Calculated properties

Task: estimate the ωB97M-V//ωB97X-D3(BJ) result for the gas-phase dissociation Hf(MeCp)2⁺ → Hf(MeCp)⁺ + MeCp (remark: not checked against measurements; a ground state's spin is unsure; spin-contaminated).
Answer: ΔE of dissociation at 0 K 5.26 eV

Task: estimate the ωB97M-V//ωB97X-D3(BJ) result for cleavage of free TaF3(OH)⁺ into TaF3 and OH with the charge remaining on TaF3 (remark: not checked against measurements).
Answer: ΔE of dissociation at 0 K 5.94 eV

Task: estimate the ωB97M-V//ωB97X-D3(BJ) result for the gas-phase dissociation BMe2(NEt2)⁺ → BMe(NEt2) + CH3⁺ (remark: not checked against measurements).
Answer: ΔE of dissociation at 0 K 5.97 eV

Q: What does ωB97M-V//ωB97X-D3(BJ) give for the gas-phase dissociation Zn(NEt2)2⁻ → Zn(NEt2) + NEt2⁻ (remark: not checked against measurements; the ion is at best metastable)?
A: The ΔE of dissociation at 0 K is 2.23 eV.

Task: estimate the ωB97M-V//ωB97X-D3(BJ) result for the gas-phase dissociation HfCp2Cl⁻ → HfCpCl + Cp⁻ (remark: not checked against measurements; a ground state's spin is unsure; spin-contaminated).
Answer: ΔE of dissociation at 0 K 3.12 eV

Task: estimate the ωB97M-V//ωB97X-D3(BJ) result for the gas-phase dissociation GeBr2I2⁺ → GeBr2I⁺ + I (remark: not checked against measurements).
Answer: ΔE of dissociation at 0 K 0.81 eV

Q: What does ωB97M-V//ωB97X-D3(BJ) give for the gas-phase dissociation SeH(NMe2)⁺ → SeH⁺ + NMe2 (remark: not checked against measurements)?
A: The ΔE of dissociation at 0 K is 4.04 eV.

Q: What does ωB97M-V//ωB97X-D3(BJ) give for the gas-phase dissociation Nb(NtBu)Cl3⁻ → Nb(NtBu)Cl2⁻ + Cl (remark: not checked against measurements; a ground state's spin is unsure)?
A: The ΔE of dissociation at 0 K is 4.60 eV.